{"compound": "ordered GaTe0.75Se0.25", "system": "two-dimensional crystal", "method": "PBE+D3(BJ)", "remark": "doubtful: it includes the strain energy of another functional's geometry", "mixing enthalpy ΔH_mix with respect to GaTe and GaSe in the same 2D structure [meV/atom]": 11.68}